[ωB97M-V//r2SCAN+rVV10] hydroxylated monoclinic HfO2(001) with 7.6×10¹⁴ cm⁻² bridging OH groups, reaction O-H* + O-Hf(C5H5)(NMe2)2* → (O)2Hf(C5H5)(NMe2)* + HNMe2 (later ligand exchange; following O-H* + HfCp(NMe2)3 → O-Hf(C5H5)(NMe2)2* + HNMe2; the grafted Hf is bonded to two O and one OH of the surface), 1.06 nm² surface cell (remark: not checked against measurements): reaction energy ΔE_r to the isolated products = 0.40 eV, energy change of reaction to the separated products at the most favorable site identified = 0.23 eV, energy of reaction to the adsorbed products (desorption not included) = -1.08 eV, desorption energy of the gaseous product = 1.47 eV
[RPBE//rev-vdW-DF2] CHCHC(CCH)CHC* → CHCC(CH)CHC* + CH* on Ru(10-15) (remark: not checked against measurements): ΔE_rxn (species adsorbed separately) = 0.10 eV
[r2SCAN+rVV10//rev-vdW-DF2] reaction Ir(MeCp)(cod)* → Ir(cyclo[C(CH2)CHCHCHCH])(cod)* + H* on Ir(211), cod: 1,5-cyclooctadiene (remark: this method puts whole depositions too far uphill): ΔE_rxn (species adsorbed separately) = -1.21 eV
[HSE06-D3(BJ)//r2SCAN+rVV10] a-SiO2 (4.1 OH/nm²), reaction OH* + BuNH2 → C4H10N* + H2O (BuNH2 = butylamine), 1.45 nm² supercell (remark: not checked against measurements; one patch of a glass that a learned potential made; the slab has a lower form): ΔE, separated reactants → separated products = 0.19 eV, ΔE_rxn (separated reactants → separated products, surface annealed) = 0.05 eV